First-principles data

formula & space group & theory & energy relative to the P-4m2 order with 33% unlike pairs [meV/atom] \\
\hline
Hg2SeTe & I-42m & Stillinger-Weber (force field) & -1.133 \\